DFT results

Crystal; Symmetry; Method; Result
Cu2PSe3; Imm2; r2SCAN meta-GGA; "mean Bader atomic volume of copper 15.1 Å³; mean Bader atomic volume of phosphorus 17.3 Å³; mean Bader atomic volume of selenium 25.3 Å³"
Rh2B; Fdd2; r2SCAN meta-GGA; "mean Bader atomic volume of rhodium 14.4 Å³; mean Bader atomic volume of boron 6.5 Å³"
GeNbTe6; C2/m; r²SCAN+rVV10; "mean Bader atomic volume of germanium 18.5 Å³; mean Bader atomic volume of niobium 14.9 Å³; mean Bader atomic volume of tellurium 33.4 Å³"
ZrPdIn; P63/mmc; r2SCAN meta-GGA; "mean Bader atomic volume of zirconium 15.8 Å³; mean Bader atomic volume of palladium 21.5 Å³; mean Bader atomic volume of indium 19.7 Å³"